Calculations on Ni2MgO4 [#74] (transition: Néel) with r2SCAN+U fit to orders yield a Néel temperature in the mean-field approximation from a fit to the energies of magnetic configurations of 421 K, a paramagnetic Curie temperature θ_p by total-energy mapping of magnetic orders of -484 K, a width of the magnon spectrum from mapping the energies of magnetic orders onto a spin model of 110 meV and a magnon velocity v_m by energy-mapping analysis of 40.5 km s⁻¹.
Calculations on TlCoCl3 (thallium cobalt trichloride) [#62] (transition: Néel) with r2SCAN+U fit to orders yield a Néel temperature in the mean-field approximation from a fit to the energies of magnetic configurations of 275 K, a paramagnetic Curie temperature θ_p by total-energy mapping of magnetic orders of -329 K, a width of the magnon spectrum from mapping the energies of magnetic orders onto a spin model of 48 meV and a magnon velocity v_m by energy-mapping analysis of 20.6 km s⁻¹.
Calculations on Mn3Se2S [#63] (transition: Néel) with r2SCAN fit to orders, mean field yield a Néel temperature in the mean-field approximation from a fit to the energies of magnetic configurations of 675 K.
Calculations on Sr2MnAlO5 [Ima2] (transition: Néel) with r2SCAN+U fit to orders, mean field yield a Néel temperature in the mean-field approximation from a fit to the energies of magnetic configurations of 94 K.
Calculations on Mn2NaAsTe [#109] (transition: Néel) with r2SCAN+rVV10 fit to orders, mean field yield a Néel temperature in the mean-field approximation from a fit to the energies of magnetic configurations of 1370 K.
With r2SCAN+U+rVV10 fit to orders, mean field, we obtain for Mg3NiO4 [Pm-3m] (transition: Néel) a Néel temperature in the mean-field approximation from a fit to the energies of magnetic configurations of 506 K.
With r2SCAN+U+rVV10 fit to orders, we obtain for TcCoCl6 [#146] (transition: Néel) a Néel temperature in the mean-field approximation from a fit to the energies of magnetic configurations of 53 K and a paramagnetic Curie temperature θ_p by total-energy mapping of magnetic orders of -97 K.
Calculations on KFeF3 [Cmmm] with r2SCAN+U fit to orders, mean field yield a Néel temperature in the mean-field approximation from a fit to the energies of magnetic configurations of 162 K.
With r2SCAN+U fit to orders, mean field, we obtain for RuTiF8 [#14] (transition: Néel) a Néel temperature in the mean-field approximation from a fit to the energies of magnetic configurations of 32 K.
With r2SCAN fit to orders, mean field, we obtain for FeLiS2 [#122] (transition: Néel) a Néel temperature in the mean-field approximation from a fit to the energies of magnetic configurations of 1907 K.
With r2SCAN+U fit to orders, mean field, we obtain for Ti2Ni2Cs4O9 [#5] (transition: Néel) a Néel temperature in the mean-field approximation from a fit to the energies of magnetic configurations of 1040 K.
Calculations on Ni2SeBr2 [P-3m1] (transition: Néel) with r2SCAN+rVV10 fit to orders, mean field yield a Néel temperature in the mean-field approximation from a fit to the energies of magnetic configurations of 865 K.